Computed values

Q: What does BEEF-vdW on rev-vdW-DF2 geometries give for an ordered monolayer of the alcohol C4H10O (R-OH → RO* + ½ H2, R = butyl) on bare Cu(111) (4.55 molecules per nm², 1 per cell) (remark: this kind of calculation missed its lab check; such changes were mostly too negative)?
A: The Φ_coated − Φ_uncoated is -1.50 eV.